Within HSE06 on r2SCAN geometries, an O atom (bonded to 1 In, 2 Ga and 1 Zn; 2.60 Å from the defect) at an O vacancy holding one H (charge +1; as H on metal; the missing O was bonded to 1 In, 1 Ga and 1 Zn; nearest metals Zn at 2.0 Å, Ga at 2.0 Å, In at 2.5 Å, Ga at 2.7 Å and Ga at 3.1 Å) in a-InGaZnO4 (remark: such values missed their lab check; a learned potential made the glass) is found to have a C_Q(¹⁷O) of 3.40 MHz.